{"compound": "bare NiAl(110) surface", "system": "C atom (bonded to 3 H and Si; one of 2 alike) of intact adsorbed SiMe2(NMe2)2, coverage 1.08 per nm²", "method": "RPBE ΔSCF on r2SCAN+rVV10 geometries", "remark": "not checked against measurements; the hole is probably overscreened in this small cell", "core-level C 1s binding-energy shift (relative to C bonded to 3 H and Si in gaseous SiMe2(NMe2)2, after adding the adsorbate-free surface's work function) [eV]": 0.08}
{"compound": "α-cristobalite SiO2(101) with 4.9 single silanols per nm²", "system": "C atom (in a molecule with no bond to the surface; bonded to H, O and C) of intact adsorbed MeCHO, coverage 0.61 per nm²", "method": "PBEsol ΔSCF on r2SCAN+rVV10 geometries", "remark": "not checked against measurements; at best metastable, as a reacted form is lower; less sure, as electrons probably drifted into a level that the hole pulls down", "core-level C 1s binding-energy shift (relative to C bonded to H, O and C in gaseous MeCHO) [eV]": 0.12}
{"compound": "hydroxylated (-111) surface of monoclinic HfO2 with 2.3 terminal and 2.3 bridging OH groups per nm²", "system": "C atom (bonded to 3 H and Si; one of 3 alike) of intact adsorbed SiMe3(NMe2), coverage 0.76 per nm²", "method": "PBEsol ΔSCF on r2SCAN+rVV10 geometries", "remark": "not checked against measurements", "core-level C 1s binding-energy shift (relative to C bonded to 3 H and Si in gaseous SiMe3(NMe2)) [eV]": -0.20}
{"compound": "O(2×1)/Mo(110) with threefold-hollow adsorption at θ_O = 0.5", "system": "C atom (bonded to 3 H and N; one of 3 alike) of intact adsorbed NMe3, coverage 0.89 per nm²", "method": "r2SCAN ΔSCF on r2SCAN+rVV10 geometries", "remark": "not checked against measurements", "core-level C 1s binding-energy shift (relative to C bonded to 3 H and N in gaseous NMe3, after adding the adsorbate-free surface's work function) [eV]": -0.68, "initial-state part of the C 1s shift (relative to C bonded to 3 H and N in gaseous NMe3, after adding the adsorbate-free surface's work function) [eV]": 1.46, "final-state (screening) part of the C 1s shift (relative to C bonded to 3 H and N in gaseous NMe3, after adding the adsorbate-free surface's work function) [eV]": -2.14}
{"compound": "hydroxylated (-111) face of monoclinic-phase ZrO2 bearing 4.5 bridging OH groups per square nanometer", "system": "C atom (in C6H18N3O3Zr; bonded to 3 H and N; one of 5 alike) of the adsorbed product of the step O-Zr(NMe2)3* + O3 → O-Zr(NMe2)2(NMeCH2-OOOH)* (earlier: Zr(NMe2)4 binds at O-H and loses NMe2 as HNMe2), coverage 0.75 per nm²", "method": "PBEsol ΔSCF on r2SCAN+rVV10 geometries", "remark": "not checked against measurements; the product may have lower forms", "core-level C 1s binding-energy shift (relative to C bonded to 3 H and N in gaseous Zr(NMe2)4) [eV]": -0.52}
{"compound": "amorphous Si3N4 with 4.3 NH2 and 4.3 NH per nm²", "system": "C atom (in C6H10; bonded to 2 C, and to N of the surface) of reacted 3-hexyne (inserted into a surface Si-N bond), coverage 0.86 per nm²", "method": "HSE06 ΔSCF on r2SCAN+rVV10 geometries", "remark": "not checked against measurements; one small patch, and a learned potential made the glass; the surface is metastable, as it has a lower form; other products may be lower", "core-level C 1s binding-energy shift (relative to C bonded to 2 C in gaseous hexyne) [eV]": -0.58}
{"compound": "model 3 of a 4H-SiC slab with SiO2-covered polar surfaces", "system": "C atom (bonded to 4 Si at 1.86 to 1.90 Å; 0.7 Å into the 4H-SiC from the interface at the C face (000-1) of 4H-SiC) in a stack", "method": "PBEsol ΔSCF on HSE06 geometries", "remark": "atoms' shifts narrowly missed their lab check; one small model of the interface", "core-level C 1s binding-energy shift (relative to the mean line inside the 4H-SiC) [eV]": 0.29, "initial-state part of the C 1s shift (relative to the mean line inside the 4H-SiC) [eV]": 0.10, "final-state (screening) part of the C 1s shift (relative to the mean line inside the 4H-SiC) [eV]": 0.19}
{"compound": "Ir(111), with a quarter layer of O in fcc hollows (2×2)", "system": "C atom (in C9H15Pt; bonded to 2 H and C, and to Ir of the surface) of the adsorbed product of the step Pt(MeCp)Me3 → C9H15Pt* + H* (Pt(MeCp)Me3 dissociates at a C-H bond of the ring's methyl), coverage 0.98 per nm²", "method": "PBEsol ΔSCF on r2SCAN+rVV10 geometries", "remark": "not checked against measurements; the product may have lower forms", "core-level C 1s binding-energy shift (relative to C bonded to 3 H and C in gaseous Pt(MeCp)Me3, after adding the adsorbate-free surface's work function) [eV]": -1.37}
{"compound": "hydroxylated alpha-phase Al2O3 (0001) with 15.3 × 10¹⁴ bridging OH groups per cm²", "system": "C atom (in C8H10O2Ru; bonded to O and Ru; one of 2 alike) of the adsorbed product of the step Ru(dmbd)(CO)3 → Ru(dmbd)(CO)2* + CO (dmbd = 2,3-dimethylbutadiene), coverage 0.73 per nm²", "method": "PBEsol ΔSCF on r2SCAN+rVV10 geometries", "remark": "not checked against measurements; the product may have lower forms", "core-level C 1s binding-energy shift (relative to C bonded to O and Ru in gaseous Ru(dmbd)(CO)3) [eV]": -1.56}
{"compound": "bare TiN(100) surface", "system": "C atom (bonded to O and Ru, and to Ti of the surface; one of 2 alike) of intact adsorbed tricarbonyl(2,3-dimethylbutadiene)ruthenium, coverage 0.86 per nm²", "method": "r2SCAN ΔSCF on r2SCAN+rVV10 geometries", "remark": "not checked against measurements", "core-level C 1s binding-energy shift (relative to C bonded to O and Ru in gaseous Ru(dmbd)(CO)3, after adding the adsorbate-free surface's work function) [eV]": -4.79, "initial-state part of the C 1s shift (relative to C bonded to O and Ru in gaseous Ru(dmbd)(CO)3, after adding the adsorbate-free surface's work function) [eV]": -1.34, "final-state (screening) part of the C 1s shift (relative to C bonded to O and Ru in gaseous Ru(dmbd)(CO)3, after adding the adsorbate-free surface's work function) [eV]": -3.45}
{"compound": "Si-terminated bare CoSi2(111) surface (outermost trilayer Si-Co-Si)", "system": "C atom (bonded to H, O and 2 C) of intact adsorbed AlMe2(OiPr), coverage 0.91 per nm²", "method": "PBEsol ΔSCF on r2SCAN+rVV10 geometries", "remark": "not checked against measurements; at best metastable, as a reacted form is lower", "core-level C 1s binding-energy shift (relative to C bonded to H, O and 2 C in gaseous AlMe2(OiPr), after adding the adsorbate-free surface's work function) [eV]": -0.60}
{"compound": "Ru(0001)-p(2×2)-O (θ = 1/4, hcp sites)", "system": "C atom (bonded to 3 H and C) of intact adsorbed acetic acid, coverage 0.99 per nm²", "method": "PBEsol ΔSCF on r2SCAN+rVV10 geometries", "remark": "not checked against measurements; the hole is probably overscreened in this small cell", "core-level C 1s binding-energy shift (relative to C bonded to 3 H and C in gaseous AcOH, after adding the adsorbate-free surface's work function) [eV]": -0.66}
{"compound": "cubic diamond (carbon)", "system": "V_C-N_C, charge +1, atom: C with 1 N at 1.48 Å and 3 C at 1.53 to 1.55 Å, 1.5 Å from the defect", "method": "PBEsol ΔSCF on r2SCAN geometries", "remark": "such values missed their lab check", "core-level C 1s binding-energy shift (relative to the perfect crystal) [eV]": 1.28}
{"compound": "clean amorphous InGaZnO4 surface", "system": "C atom (in C2H3O2; bonded to 3 H and C) of reacted acetic acid (split into C2H3O2 (on In and Zn) and H (on O)), coverage 0.86 per nm²", "method": "HSE06 ΔSCF on r2SCAN+rVV10 geometries", "remark": "not checked against measurements; one small patch, and a learned potential made the glass; other products may be lower", "core-level C 1s binding-energy shift (relative to C bonded to 3 H and C in gaseous AcOH) [eV]": -0.32}
{"compound": "Cu(111) (clean surface)", "system": "C atom (bonded to 2 H and 2 C; one of 2 alike) of intact adsorbed BuOH, coverage 1.14 per nm²", "method": "PBEsol ΔSCF on r2SCAN+rVV10 geometries", "remark": "not checked against measurements; the hole is probably overscreened in this small cell", "core-level C 1s binding-energy shift (relative to C bonded to 2 H and 2 C in gaseous BuOH, 1.52 and 1.52 Å from its heavy neighbours, after adding the adsorbate-free surface's work function) [eV]": -0.79}
{"compound": "bare AlN(10-10) surface", "system": "C atom (in C2H6N; bonded to 3 H and N; one of 2 alike) of reacted SiMe2(NMe2)2 (split into C4H12NSi (on Al and N) and C2H6N (on Al)), coverage 1.08 per nm²", "method": "HSE06 ΔSCF on r2SCAN+rVV10 geometries", "remark": "not checked against measurements; other products may be lower", "core-level C 1s binding-energy shift (relative to C bonded to 3 H and N in gaseous SiMe2(NMe2)2) [eV]": -0.85}
{"compound": "H–Si(100)(2×1) with one Si–H bond per dimer atom", "system": "C atom (in CH3O; bonded to 3 H and O) of reacted HCHO (turned into CH3O (with H from the slab, on Si)), coverage 0.85 per nm²", "method": "r2SCAN ΔSCF on r2SCAN+rVV10 geometries", "remark": "not checked against measurements; other products may be lower", "core-level C 1s binding-energy shift (relative to C bonded to 2 H and O in gaseous HCHO) [eV]": -3.74, "initial-state part of the C 1s shift (relative to C bonded to 2 H and O in gaseous HCHO) [eV]": -1.19, "final-state (screening) part of the C 1s shift (relative to C bonded to 2 H and O in gaseous HCHO) [eV]": -2.55}
{"compound": "H–Ge(100)(2×1) with one Ge–H bond per dimer atom", "system": "C atom (in C3H9Si; bonded to 3 H and Si; one of 3 alike) of the adsorbed product of the step Ge-H* + SiMe3(NMe2) → Ge-SiMe3* + HNMe2, coverage 0.78 per nm²", "method": "HSE06 ΔSCF on r2SCAN+rVV10 geometries", "remark": "not checked against measurements; the product may have lower forms", "core-level C 1s binding-energy shift (relative to C bonded to 3 H and Si in gaseous SiMe3(NMe2)) [eV]": -0.89}
{"compound": "Rh(111) (clean surface)", "system": "C atom (in C6H14NSi; bonded to 3 H and C; one of 4 alike) of reacted SiH3(NiPr2) (split into C6H14NSi (on Rh) and 3 × H (on Rh)), coverage 1.01 per nm²", "method": "PBEsol ΔSCF on r2SCAN+rVV10 geometries", "remark": "not checked against measurements; other products may be lower; the hole is probably overscreened in this small cell; a charge-transfer final state, so the main line may lie higher", "core-level C 1s binding-energy shift (relative to C bonded to 3 H and C in gaseous SiH3(NiPr2), after adding the adsorbate-free surface's work function) [eV]": -0.43}